Simulation summary

When rhombohedral Cd1 Cl6 K2 Sn1 in R3, no. 146 is calculated with GGA-PBEsol, the atomic volume is 28.7 Å^3/atom.
We ran r²SCAN on beta-aluminum titanate (+1% strain applied along the [001] axis) and found that its atomic volume is 10.2 Å^3/atom.
We ran revTPSS on cubic Pt1 Rh1 V4 in F-43m, no. 216 and found that its calculated bandgap is 0.00 eV.
We ran rMS-RPBEl on trigonal Cd1 Cr1 F6 Tl1 in P312, no. 149 and found that its max. atomic spin moment m_s is 2.864 μ_B.
When monoclinic Cd3 Mg1 Te6 Zn2 in Cm, no. 8 is calculated with HSE06, the average distance from the Te site to its 4 nearest neighbors is 2.777 Å.
When C10H10Ru in Pnma (+1.5% shear strain between [100] and [001]) is calculated with r²SCAN50, the calculated bandgap is 8.44 eV.
When rhombohedral In1 Lu1 Se2 in R-3m, no. 166 is calculated with GGA-PBEsol, the atomic volume is 26.2 Å^3/atom.
When trigonal Ag1 Sc1 Se2 in P3m1, no. 156 (cell parameters taken from AgAlSe2) is calculated with HSE06, the calculated bandgap is 1.51 eV.
We ran GGA-PBEsol on rhombohedral Al2 Ba1 O6 Ti1 in R-3, no. 148 (ordered R-3 structure with 33% unlike-atom pairs) and found that its energy relative to the R-3 ordering with 67% unlike pairs is 52.63 meV per atom.
We ran GGA-PBEsol on SrCoCuGe2 in I-4m2 and found that its magnetization M is 0.11 μB per atom.
When tetragonal Al2 Fe2 Ir2 Mn1 Ti1 in P-4m2, no. 115 (ordered P-4m2 structure with 100% unlike-atom pairs) is calculated with rMS-RPBEl, the calculated bandgap is 0.00 eV.
We ran PET-MAD-S 1.6 (machine-learned potential) on rhombohedral Na1 Po2 Y1 in R-3m, no. 166 and found that its bulk modulus K is 28 GPa.